DFT results

Formula	Symmetry	Method	Result
Bi3CuS5	C2/m	HSE06	calculated minimum direct band gap 0.76 eV; calculated energy gap including spin-orbit interaction 0.35 eV; calculated SOC-corrected minimum direct gap 0.37 eV
perovskite MnVO3	Pnma	HSE06	calculated minimum direct band gap 1.60 eV
SrMnRhO6	P312	HSE06	calculated minimum direct band gap 1.40 eV
C4H16In2N2S7Sb2	C2/c	r²SCAN+rVV10	calculated minimum direct band gap 3.12 eV; calculated energy gap including spin-orbit interaction 3.02 eV
Tl2H2Te	R-3m	r²SCAN+rVV10	calculated minimum direct band gap 1.26 eV; calculated energy gap including spin-orbit interaction 0.07 eV
CaBe2N2	I4/mcm	HSE06	calculated minimum direct band gap 3.79 eV; calculated energy gap including spin-orbit interaction 3.68 eV
Eu2BiNbO6	C2/m	r2SCAN	calculated minimum direct band gap 0.11 eV; calculated energy gap including spin-orbit interaction 0.00 eV
PbAc2I2	R-3m	HSE06	calculated minimum direct band gap 0.87 eV; calculated energy gap including spin-orbit interaction 0.37 eV; calculated SOC-corrected minimum direct gap 0.72 eV
C18H22N4O8	P-1	HSE06	calculated minimum direct band gap 2.79 eV; calculated energy gap including spin-orbit interaction 2.77 eV
RbAmS2	R-3m	HSE06	calculated minimum direct band gap 2.10 eV
Sr2H3F	Pmc2_1	HSE06	calculated minimum direct band gap 5.38 eV; calculated energy gap including spin-orbit interaction 5.15 eV
Li2Ag2TiS4	I-42m	HSE06	calculated minimum direct band gap 2.68 eV; calculated energy gap including spin-orbit interaction 2.44 eV
Sn2Ta2O7	Fd-3m	HSE06	calculated minimum direct band gap 2.46 eV; calculated energy gap including spin-orbit interaction 2.26 eV; calculated SOC-corrected minimum direct gap 2.30 eV
Rb2Mg5P4	Cmcm	HSE06	calculated minimum direct band gap 2.71 eV; calculated energy gap including spin-orbit interaction 2.70 eV
Rb2CrF8	C2/m	HSE06	calculated minimum direct band gap 2.24 eV
C11H12N4	P-1	HSE06	calculated minimum direct band gap 2.98 eV; calculated energy gap including spin-orbit interaction 2.97 eV